Calculated properties

## TiSi₂ in Fddd, #70, Ru randomly substituted for Ti, 6.2 per 100 lattice sites, or 19% of the Ti sites
r2SCAN on PBEsol geometries results
N(EF): 0.33 states/(eV atom)

## Ta₂Si in I4/mcm, #140, substrate-free layer, 0.73 nm thick, parallel to the (110) plane, 7 atomic layers, both faces Ta-terminated and cut 0.75 Å above the next Si layer
RPBE on rescaled r2SCAN geometries results
N(EF): 0.591 states/(eV atom)

## TaN in Fm3̄m, #225, freestanding NW (wire axis ∥ [100], D = 0.61 nm), 12 atoms per repeat, as Ta6N6
PBEsol on rescaled r2SCAN geometries results
remark: partly reconstructed from the ideal cut
N(EF): 0.417 states/(eV atom)

## TiAl₃ in I4/mmm, #139, freestanding NW (wire axis ∥ [110], D = 0.94 nm), D022 structure, 24 atoms per repeat, as Al18Ti6
RPBE on rescaled r2SCAN geometries results
N(EF): 0.651 states/(eV atom)

## Al₃Cu₂ in P3̄m1, #164, substrate-free layer, 0.5 nm thick, parallel to the (0001) plane, 5 atomic layers, both faces Al-terminated and cut 0.95 Å above the next Cu layer
r2SCAN results
N(EF): 0.442 states/(eV atom)

## ZrSi₂ in Cmcm, #63, freestanding NW (wire axis ∥ [001], D = 1.56 nm), 42 atoms per repeat, as Zr14Si28
r2SCAN results
remark: partly reconstructed from the ideal cut
N(EF): 0.453 states/(eV atom)

## NbAs in I4₁md, #109, substrate-free layer, 1.73 nm thick, parallel to the (100) plane, 10 atomic layers
PBEsol + non-self-consistent spin-orbit coupling on rescaled r2SCAN geometries results
remark: functionals differ widely on its moments
N(EF): 0.401 states/(eV atom)

## RuAl in Pm-3m, free-standing 1.12 nm thick (111) film, 13 atomic layers, both faces Al-terminated, with 6.5 F atoms/nm² adsorbed in an ordered layer on the top face
r2SCAN results
DOS at EF per conductor atom: 0.906 states/(eV atom)

## Al in Fm3̄m, #225, F randomly substituted for Al, 5.8 per 100 lattice sites
PBEsol results
remark: many defects may have changed form on relaxing
N(EF): 0.38 states/(eV atom)

## Pt₂Si in I4/mmm, #139, freestanding NW (wire axis ∥ [100], D = 0.45 nm), 4 atoms per repeat, as Pt2Si2
PBEsol on rescaled r2SCAN geometries results
N(EF): 0.802 states/(eV atom)

## Ru in P6₃/mmc, #194, Nb randomly substituted for Ru, 3.1 per 100 lattice sites
PBEsol results
N(EF): 0.81 states/(eV atom)

## Cu in Fm3̄m, #225, Br randomly substituted for Cu, 5.8 per 100 lattice sites
r2SCAN on PBEsol geometries results
N(EF): 0.27 states/(eV atom)

## TaP in I41md, free-standing 0.57 nm thick (001) film, 4 atomic layers, unlike faces with the top one Ta-terminated, with 9 H atoms/nm² adsorbed in an ordered layer on the top face
PBEsol on rescaled r2SCAN geometries results
remark: the relaxation wasn't fully converged; functionals differ widely on its moments
DOS at EF per conductor atom: 0.852 states/(eV atom)

## AlCo in Pm3̄m, #221, freestanding NW (wire axis ∥ [111], D = 1.47 nm), 74 atoms per repeat, as Al37Co37
PBEsol results
remark: functionals differ widely on its moments
N(EF): 0.519 states/(eV atom)

## ZrN in Fm3̄m, #225, substrate-free layer, 3.04 nm thick, parallel to the (111) plane, 23 atomic layers, both faces Zr-terminated
r2SCAN results
remark: magnetic here, unlike the bulk, perhaps spuriously; functionals differ widely on its moments
N(EF): 0.380 states/(eV atom)

## WSi2 in I4/mmm, free-standing 2.95 nm thick (110) film, 13 atomic layers
PBEsol on rescaled r2SCAN geometries results
N(EF): 0.265 states/(eV atom)

## PdSi in Pnma, free-standing 1.21 nm thick (010) film, 7 atomic layers
PBEsol on rescaled r2SCAN geometries results
N(EF): 0.356 states/(eV atom)

## OsAl in Pm-3m, free-standing 0.45 nm diameter [111] nanowire, 6 atoms per repeat, as Al3Os3
r2SCAN results
remark: another spin state competes
N(EF): 0.642 states/(eV atom)

## W₂N in I4₁/amd, #141, freestanding NW (wire axis ∥ [100], D = 0.46 nm), 6 atoms per repeat, as W4N2
RPBE on rescaled r2SCAN geometries results
remark: run without spin, though it may be magnetic
N(EF): 1.01 states/(eV atom)

## ScAl₃ in Pm3̄m, #221, Rh randomly substituted for Al, 12.0 per 100 lattice sites, or 16% of the Al sites
r2SCAN on PBEsol geometries results
N(EF): 0.42 states/(eV atom)

## Al₂Cu in I4/mcm, #140, substrate-free layer, 1.12 nm thick, parallel to the (101) plane, 18 atomic layers, both faces Al-terminated and cut 0.34 Å above the next Cu layer, with 4.3 H atoms/nm² adsorbed in an ordered layer on the top face
r2SCAN results
DOS at EF per conductor atom: 0.300 states/(eV atom)

## TaSi₂ in P6₂22, #180, substrate-free layer, 0.87 nm thick, parallel to the (0001) plane, 4 atomic layers
PBEsol on rescaled r2SCAN geometries results
N(EF): 0.668 states/(eV atom)

## WC in P6̄m2, #187, freestanding NW (wire axis ∥ [21̄1̄0], D = 1.86 nm), 76 atoms per repeat, as W38C38
r2SCAN results
remark: magnetic here, unlike the bulk, perhaps spuriously
N(EF): 0.286 states/(eV atom)

## TaAs in I41md, free-standing 4.1 nm thick (001) film, 28 atomic layers, unlike faces with the top one Ta-terminated
r2SCAN results
remark: the relaxation wasn't fully converged; magnetic here, unlike the bulk, perhaps spuriously; its moments are unsure
N(EF): 0.184 states/(eV atom)

## CaSi in Cmcm, #63, Si randomly substituted for Ca, 6.2 per 100 lattice sites, or 12% of the Ca sites
r2SCAN on PBEsol geometries results
remark: many defects may have changed form on relaxing
N(EF): 0.30 states/(eV atom)

## Al₃Ru₂ in I4/mmm, #139, substrate-free layer, 2.14 nm thick, parallel to the (001) plane, 15 atomic layers, both faces Al-terminated and cut 1.26 Å above the next Ru layer
RPBE on rescaled r2SCAN geometries results
N(EF): 0.231 states/(eV atom)

## NiAl in Pm-3m, randomly placed Ge atoms on Al sites, 6.1 per 100 lattice sites, or 12% of the Al sites
r2SCAN on PBEsol geometries results
N(EF): 0.37 states/(eV atom)

## Ti in P6₃/mmc, #194, substrate-free layer, 0.7 nm thick, parallel to the (0001) plane, 3 atomic layers
PBEsol on rescaled r2SCAN geometries results
remark: functionals differ widely on its moments
N(EF): 1.59 states/(eV atom)

## AlSc in Pm3̄m, #221, freestanding NW (wire axis ∥ [111], D = 0.77 nm), 14 atoms per repeat, as Al7Sc7
PBEsol on rescaled r2SCAN geometries results
remark: partly reconstructed from the ideal cut
N(EF): 0.807 states/(eV atom)

## IrSi in Pnma, free-standing 1.05 nm diameter [010] nanowire, 20 atoms per repeat, as Ir10Si10
r2SCAN results
remark: magnetic here, unlike the bulk, perhaps spuriously; functionals differ widely on its moments; its moments gain little, and may vanish with more k-points
N(EF): 0.522 states/(eV atom)